formula & space group & functional & remark & AgAl$_{3}$As$_{2}$Te$_{2}$–AgAl$_{3}$P$_{2}$Te$_{2}$ mixing energy (P-4m2 endmembers as reference) [meV/atom] \\
\hline
Al$_{3}$AgAsPTe$_{2}$ & I2$_{1}$2$_{1}$2$_{1}$ & TPSS & doubtful: it includes the strain energy of another functional's geometry & 0.676 \\